Simulation summary

Within DFT-PBEsol, the Al surface vacancy on Al-terminated D0_22-Al3Nb(101) (ideal bulk truncation, energetically most favorable termination) (remark: the same calculation in r2SCAN missed its lab check on pure metals' adatoms; this ideal face wouldn't be stable in equilibrium) is found to have a hopping barrier along [010] of 0.73 eV and an energy barrier to migration at right angles to [010] of 0.81 eV. Substitutional Al on the Zr sublattice paired with a single Zr vacancy in ZrAl (space group Cmcm, No. 63) was studied in RPBE (remark: the same calculation in r2SCAN missed its lab check on diffusion in compounds; its lowest form is Al vacancy plus 2 × Al on Zr's site), where its activation energy for migration along [100] equals 1.62 eV, its Q_a (E_f + E_m), stoichiometric crystal at 300 °C equals 5.22 eV, its a-direction migration barrier E_m (reference: lowest metastable intermediate on the path) equals 1.40 eV, its saddle-point energy relative to the unreconstructed defect, along a equals 1.52 eV, its migration barrier along c equals 1.53 eV and its activation energy for diffusion along c (formation + migration), stoichiometric crystal at 300 °C equals 5.13 eV. an adatom of silicon on the Si-terminated (100) facet of TiSi in the FeB structure (ideal bulk truncation, energetically most favorable termination) was studied in RPBE (remark: the same calculation in r2SCAN missed its lab check on pure metals' adatoms; uses lower magnetic states in which it wasn't relaxed; this ideal face wouldn't be stable in equilibrium), where its hopping barrier along [010] equals 0.57 eV and its energy barrier to migration at right angles to [010] equals 1.33 eV. Within DFT (r2SCAN), diffusion of the interstitial Al along the Σ3 (112)[1-10] symmetric tilt grain boundary in rock-salt TiN (remark: not checked against measurements) is found to have a migration barrier E_m, [1-10] direction of 2.38 eV. Within DFT (r2SCAN), hydrogen interstitial migration in low quartz (silicon dioxide) (path: the lowest for long-range travel along one line, charge +1) (remark: not checked against measurements) is found to have a migration barrier E_m of 0.42 eV, a volume of migration, defined as +∂E_m/∂p of 2.1 Å3, a rate of change of the diffusion barrier with equibiaxial tensile strain in the (001) plane of -7 meV/%, a smallest signed change in migration barrier per unit tensile strain over all orientations, uniaxial stress along [100] of -49 meV/% and an upper limit over orientations of the slope of hopping barrier versus tensile strain, uniaxial loading along [100] of 23 meV/%. diffusion of the interstitial H along the Σ19 (331)[1-10] symmetric tilt grain boundary in diamond-cubic Si (net charge +1 e) was studied in DD-PBE0 (remark: not checked against measurements; no finite-size charge correction), where its migration barrier E_m, [1-10] direction equals 0.68 eV, its migration barrier E_m, [11-6] direction equals 0.86 eV and its lowest activation energy for migration along the boundary minus that in the bulk equals 0.23 eV. Vacancy-assisted diffusion of substitutional germanium on silicon sites in fluorite-type cobalt disilicide (path: the lowest for long-range travel) was studied in DFT-PBEsol (remark: not checked against measurements), where its migration barrier E_m equals 1.71 eV. Beryllium interstitial migration in corundum (aluminium oxide) (path: the lowest for long-range travel, charge +2) was studied in DFT-PBEsol (remark: not checked against measurements), where its migration barrier E_m equals 1.67 eV, its volume of migration, defined as +∂E_m/∂p equals 4.2 Å3, its rate of change of the diffusion barrier with equibiaxial tensile strain in the (001) plane equals -265 meV/%, its smallest signed change in migration barrier per unit tensile strain over all orientations, uniaxial stress along [100] equals -118 meV/% and its upper limit over orientations of the slope of hopping barrier versus tensile strain, uniaxial loading along [100] equals -43 meV/%. the Al adatom on Al-terminated A15 Mo3Al(210) (ideal bulk truncation, energetically most favorable termination) was studied in RPBE (remark: the same calculation in r2SCAN missed its lab check on pure metals' adatoms; may include the magnetism of the slab's underside; this ideal face wouldn't be stable in equilibrium), where its hopping barrier along [001] equals 1.39 eV and its energy barrier to migration at right angles to [001] equals 2.18 eV. Within DFT-PBEsol, iron interstitial migration in β-carborundum (path: the lowest for long-range travel, charge 0) (remark: not checked against measurements) is found to have a migration barrier E_m of 2.98 eV, a volume of migration, defined as +∂E_m/∂p of 4.9 Å3, a strain derivative of the migration barrier for biaxial strain in the (001) plane (tensile positive), minimum over orientations of -120 meV/%, a biaxial strain sensitivity of the activation energy for migration, (001) plane, tension positive, signed maximum over orientations of -54 meV/%, a smallest signed change in migration barrier per unit tensile strain over all orientations, uniaxial stress along [110] of -175 meV/% and an upper limit over orientations of the slope of hopping barrier versus tensile strain, uniaxial loading along [110] of 48 meV/%. Gold interstitial migration in zinc-blende Si0.5Ge0.5 (an ordered alloy, path: the lowest for long-range travel, charge -1) was studied in hybrid DFT (HSE06) (remark: not checked against measurements), where its migration barrier E_m equals 0.88 eV. Vacancy-mediated migration of lithium in nickel monoaluminide (NiAl) (space group Pm-3m, No. 221) (substitutional on the Al site, paired with V_Al) was studied in optB86b-vdW on r2SCAN geometries (remark: not checked against measurements; an upper bound; activation energies built on it missed their lab check), where its migration energy for three-dimensional diffusion equals 1.91 eV and its highest transition-state energy among the impurity hops, referenced to the ground-state impurity–vacancy complex equals 1.54 eV. Cu migration by the interstitial mechanism in NbB2 (space group P6/mmm) was studied in optB86b-vdW on r2SCAN geometries (remark: not checked against measurements), where its migration barrier within the (001) plane equals 2.68 eV, its migration energy for three-dimensional diffusion equals 2.80 eV, its transition-state solution energy of Cu, highest saddle, vs. elemental bulk Cu equals 8.73 eV, its true interstitial energy above the ground-state configuration on a host lattice site equals 2.53 eV and its migration barrier for purely interstitial diffusion, without occupying a host lattice site equals 0.16 eV. Within PBEsol on r2SCAN geometries, vacancy-mediated migration of cobalt in Ti2AlN (space group P6_3/mmc, No. 194) (substitutional on the Al site, paired with V_Al) (remark: not checked against measurements; activation energies built on it missed their lab check) is found to have a migration barrier within the (001) plane of 0.83 eV and a highest transition-state energy among the impurity hops, referenced to the ground-state impurity–vacancy complex of 0.65 eV. Within RPBE on r2SCAN geometries, vacancy-mediated migration of silver in wolfram (W) (space group Im-3m, No. 229) (substitutional on the W site, paired with V_W) (remark: not checked against measurements) is found to have a migration energy for three-dimensional diffusion of 1.73 eV, a highest transition-state energy among the impurity hops, referenced to the ground-state impurity–vacancy complex of 0.59 eV and an E_b(solute–vacancy), with E_b > 0 for attraction of 0.59 eV. Interstitial Al in Re2Al (space group I4/mmm) was studied in DFT-PBEsol (remark: the same calculation in r2SCAN missed its lab check on diffusion in compounds; a lower path may exist), where its E_m in the basal plane equals 0.14 eV, its Q⊥c (formation plus migration), stoichiometric crystal at 300 °C equals 7.56 eV, its basal-plane migration barrier relative to the lowest metastable state on the path equals -0.03 eV, its migration barrier along c equals 1.15 eV, its activation energy for diffusion along c (formation + migration), stoichiometric crystal at 300 °C equals 8.57 eV and its E_m (∥ c) from the lowest metastable minimum on the path equals 0.98 eV. Nickel interstitial migration in tantalum heminitride (Ta2N) (space group P-31m, No. 162) was studied in DFT (r2SCAN) (remark: not checked against measurements), where its migration barrier within the (001) plane equals 2.10 eV, its migration energy for three-dimensional diffusion equals 3.02 eV and its transition-state solution energy of Ni, highest saddle, vs. elemental bulk Ni equals 5.37 eV. Molybdenum diffusion via vacancies in molybdenum monocarbide (MoC) (space group P-6m2, No. 187) (diffusion of the material's own atoms) was studied in RPBE on r2SCAN geometries (remark: not checked against measurements; activation energies built on it missed their lab check), where its migration energy for three-dimensional diffusion equals 3.02 eV. Si vacancy in Mo3Si (space group Pm-3n) was studied in RPBE (remark: the same calculation in r2SCAN missed its lab check on diffusion in compounds), where its migration barrier E_m equals 4.15 eV, its Q (formation plus migration), stoichiometric crystal at 300 °C equals 6.97 eV and its migration barrier relative to the lowest metastable state along the path equals 3.46 eV. the surface vacancy on fcc Al(111) (unreconstructed surface) was studied in RPBE (remark: the same calculation in r2SCAN missed its lab check on pure metals' adatoms), where its diffusion barrier E_m equals 0.49 eV and its activation energy of diffusion, formation plus migration equals 1.03 eV. the Y adatom on Al/Y-terminated D019 Al3Y(10-10) (ideal bulk truncation, energetically most favorable termination) was studied in DFT (r2SCAN) (remark: this method missed its lab check on pure metals' adatoms; uses lower magnetic states in which it wasn't relaxed), where its hopping barrier along [001] equals 1.93 eV and its activation energy Q for [001] diffusion, formation plus migration, at exact stoichiometry and 300 °C equals 3.64 eV. the Si adatom on the Si-terminated (10-11) surface of C40 TaSi2 (top atoms rearranged into the most stable geometry found in the bulk-terminated surface cell) was studied in DFT (r2SCAN) (remark: this method missed its lab check on pure metals' adatoms), where its hopping barrier along [010] equals 0.52 eV, its activation energy Q for [010] diffusion, formation plus migration, at exact stoichiometry and 300 °C equals 0.68 eV, its energy barrier to migration at right angles to [010] equals 0.60 eV and its Q_⊥ (E_f + E_m) for diffusion perpendicular to [010], stoichiometric crystal at 300 °C equals 0.76 eV. the aluminum vacancy at the calcium-terminated (311) face of Al2Ca in the C15 structure (ideal bulk truncation, energetically most favorable termination) was studied in DFT-PBEsol (remark: the same calculation in r2SCAN missed its lab check on pure metals' adatoms; this ideal face wouldn't be stable in equilibrium), where its hopping barrier along [0-11] equals 0.91 eV and its activation energy Q for [0-11] diffusion, formation plus migration, at exact stoichiometry and 300 °C equals 1.15 eV. Within RPBE on r2SCAN geometries, vacancy-mediated migration of cobalt in hafnium mononitride (HfN) (space group Fm-3m, No. 225) (substitutional on the Hf site, paired with V_Hf) (remark: not checked against measurements; activation energies built on it missed their lab check) is found to have a migration energy for three-dimensional diffusion of 2.90 eV and a highest transition-state energy among the impurity hops, referenced to the ground-state impurity–vacancy complex of 2.90 eV.